First-principles data

Compound  Space group  Theory  Theoretical fundamental gap from G0W0 without electron–hole interaction [eV]
CsCaCl₃  R3̄c, rhombohedral  G₀W₀@r2SCAN, before the exciton  8.56
Ba₄O₃(OH)₂  P3̄m1, trigonal  G₀W₀@r2SCAN, before the exciton  4.36